## Li3TaO4 [C2/m], +2% biaxial strain in the (001) plane
DFT (PBEsol) results
remark: doubtful: two programs disagree under PBEsol
lowest optical phonon at the zone centre (negative if imaginary): 71.22 cm⁻¹

## FrKBr2 [R-3m], on the lattice of FrKI2
DFT (PBEsol) results
lowest optical phonon at the zone centre (negative if imaginary): 32.59 cm⁻¹